Calculations on CaAg2GeS4 in I222, orthorhombic (+1.5% [100] uniaxial strain, lateral dimensions fixed) with r²SCAN (remark: without LO-TO splitting) yield a top zone-centre optical mode of 382 cm-1.

With PET-MAD-S 1.6+D3(BJ) (machine-learned potential), we obtain for HfRuI6 in P-31m, trigonal (+1.5% (0001) biaxial strain) (remark: without LO-TO splitting) a top zone-centre optical mode of 196 cm-1.

With r²SCAN, we obtain for MgCu2SiSeTe3 in Cm, monoclinic (+2.25% (001) biaxial strain) (remark: without LO-TO splitting) a top zone-centre optical mode of 360 cm-1.

With r²SCAN, we obtain for CoIr3Sb4Te4 in R3, rhombohedral (-1.2% (0001) biaxial strain) (remark: without LO-TO splitting) a top zone-centre optical mode of 241 cm-1.